BaPbZr2O6 [Pmm2]; MACE-MPA-0 (machine-learned potential); modulus of rigidity (Hill average) 64.71 GPa; VRH Young's modulus 167.8 GPa; VRH Poisson's ratio 0.296; longitudinal sound speed in the polycrystalline material 5.758 km/s; polycrystalline transverse sound velocity 3.098 km/s; Debye temperature (elastic) 414.4 K
cubic TaKO3; DFT-PBEsol; modulus of rigidity (Hill average) 128.9 GPa; VRH Young's modulus 319.4 GPa; elastic stiffness constant C11 455.6 GPa; elastic stiffness constant C12 78.07 GPa; elastic stiffness constant C44 99.46 GPa; vs lab value: shear modulus = 124 GPa, Young's modulus = 316 GPa, C11 = 431 GPa (cubic, single crystal, 298 K), C12 = 103 GPa (cubic, single crystal, 298 K), C44 = 107.1 GPa
Zn2HfTiO6 [C2/m]; MACE-MPA-0 (machine-learned potential); modulus of rigidity (Hill average) 71.80 GPa; VRH Young's modulus 183.2 GPa
Ga3PAs2 [I-4m2, tetragonal]; MACE-MPA-0 (machine-learned potential); modulus of rigidity (Hill average) 38.42 GPa; VRH Young's modulus 97.73 GPa; elastic stiffness constant C11 130.7 GPa; elastic stiffness constant C12 32.54 GPa; elastic stiffness constant C13 54.03 GPa; elastic stiffness constant C33 100.2 GPa
Cd2SSe [P-4m2, tetragonal]; Stillinger-Weber (force field); modulus of rigidity (Hill average) 35.89 GPa; VRH Young's modulus 89.03 GPa; elastic stiffness constant C11 107.6 GPa; elastic stiffness constant C12 26.49 GPa; elastic stiffness constant C13 37.38 GPa; elastic stiffness constant C33 96.95 GPa
LiAgCu [Imma]; SevenNet-0 (machine-learned potential); modulus of rigidity (Hill average) 21.57 GPa; VRH Young's modulus 58.53 GPa; VRH Poisson's ratio 0.357; longitudinal sound speed in the polycrystalline material 4.069 km/s; polycrystalline transverse sound velocity 1.921 km/s; Debye temperature (elastic) 250.9 K
Hf2BiLiO6 [Fm-3m, cubic]; MACE-MPA-0 (machine-learned potential); modulus of rigidity (Hill average) 68.87 GPa; VRH Young's modulus 182.3 GPa; elastic stiffness constant C11 328.3 GPa; elastic stiffness constant C12 93.76 GPa; elastic stiffness constant C44 47.49 GPa; VRH Poisson's ratio 0.323
InGa3Se4 [P3m1]; SevenNet-l3i5+D3(BJ) (machine-learned potential); modulus of rigidity (Hill average) 13.05 GPa; VRH Young's modulus 34.32 GPa; elastic stiffness constant C11 72.26 GPa; elastic stiffness constant C12 33.73 GPa; elastic stiffness constant C13 10.95 GPa; elastic stiffness constant C33 41.88 GPa